{"formula": "one N atom on defective freestanding ML h-BN (single V_B)", "case": "at its landing site", "xc": "r2SCAN+rVV10", "distance from the sheet's mid-plane [Å]": 0.49, "Bader charge of N [e]": 0.01, "magnetic moment in the PAW sphere of N [μB]": 0.00, "shortest distance from the guest N to the sheet's N [Å]": 1.48, "largest displacement of an atom of the sheet [Å]": 0.40, "net spin moment [μB]": 0.00}
{"formula": "one Na adatom on freestanding monolayer h-BN with a ring vacancy of six atoms whose 6 edge atoms each bear one H", "case": "at the saddle point for penetration through the sheet", "xc": "r2SCAN+rVV10", "distance from the sheet's mid-plane [Å]": 0.11, "Bader charge of Na [e]": 0.76, "Hirshfeld moment of Na [μB]": 0.20, "net spin moment [μB]": 1, "shortest Na-H distance [Å]": 2.07, "shortest Na-B distance [Å]": 2.66}
{"formula": "Ag adatom on freestanding perfect graphene, biaxially stretched by 2%", "case": "at the saddle point for penetration through the sheet", "xc": "r2SCAN+rVV10", "distance from the sheet's mid-plane [Å]": 0.62, "Bader charge of Ag [e]": 0.59, "Hirshfeld moment of Ag [μB]": 0.08, "net spin moment [μB]": 1, "shortest Ag-C distance [Å]": 2.03, "deformation energy of the sheet [eV]": 13.49}
{"formula": "individual Cu atom on a free-standing 1H-WS2 membrane with a hole of one W atom and the six S atoms bonded to it", "case": "at its adsorption site", "xc": "r2SCAN+rVV10", "remark": "this method missed its lab check", "distance from the sheet's mid-plane [Å]": 0.00}
{"formula": "one Ne atom on free-standing pristine monolayer 1T-HfS2", "case": "at the transition state for permeation", "xc": "r2SCAN+rVV10", "remark": "bonds of the sheet break open", "distance from the sheet's mid-plane [Å]": 0.11, "Bader charge of Ne [e]": -0.09, "shortest distance from the guest Ne to the sheet's Hf [Å]": 2.35, "widening of the opening (mean in-plane move of the nearest atoms away from the guest) [Å]": 0.35, "largest displacement of an atom of the sheet [Å]": 1.04, "net spin moment [μB]": 0.00}
{"formula": "isolated Ta atom on a suspended pristine 1T-SnS2 monolayer", "case": "at the saddle point for penetration through the sheet", "xc": "r2SCAN+rVV10", "distance from the sheet's mid-plane [Å]": 0.87, "Bader charge of Ta [e]": 1.80, "shortest Ta-S distance [Å]": 2.26, "shortest Ta-Sn distance [Å]": 2.74, "deformation energy of the sheet [eV]": 7.28}
{"formula": "isolated Li atom on a suspended pristine 1T-PtSe2 monolayer", "case": "at its adsorption site", "xc": "r2SCAN+rVV10", "remark": "this method missed its lab check", "distance from the sheet's mid-plane [Å]": 2.76}
{"formula": "single Al atom on freestanding 1H-phase MoS2 monolayer with both S atoms removed from each of two neighbouring columns", "case": "at its adsorption site", "xc": "r2SCAN+rVV10", "remark": "this method missed its lab check", "distance from the sheet's mid-plane [Å]": 2.83}
{"formula": "one Au atom on free-standing pristine monolayer 1T-PtSe2", "case": "where it lands", "xc": "r2SCAN+rVV10", "remark": "this method missed its lab check", "distance from the sheet's mid-plane [Å]": 3.02}
{"formula": "one Li atom on free-standing single-layer h-BN with a tetravacancy (one N and its three neighbours) having 6 H-terminated rim atoms, one H each", "case": "at its adsorption site", "xc": "r2SCAN+rVV10", "remark": "this method missed its lab check", "distance from the sheet's mid-plane [Å]": 2.34}
{"formula": "one Bi atom on free-standing graphene with a six-atom hole (one ring) whose 6 rim atoms are replaced by N", "case": "where it lands", "xc": "r2SCAN+rVV10", "remark": "this method missed its lab check", "distance from the sheet's mid-plane [Å]": 0.00}
{"formula": "one Ni atom on free-standing monolayer h-BN with a single B vacancy whose 3 rim atoms are replaced by O", "case": "where it lands", "xc": "r2SCAN+rVV10", "remark": "this method missed its lab check", "distance from the sheet's mid-plane [Å]": 1.71}